elementary step Ti(CH3)Cl3* + AlCl2* → Ti(CH3)Cl2* + AlCl3* on Al-terminated Al3Ti(110); rev-vdW-DF2; Ti-Cl separation at the saddle point for the dissociating bond 3.45 Å; Cl–Al distance in the transition state, forming bond 2.30 Å; ν_imag of the transition state (magnitude, slab frozen) 33 cm-1; net Bader charge of the adsorbate at the transition state -2.20 e; ZPE(TS) − ZPE(reactant state) -0.02 eV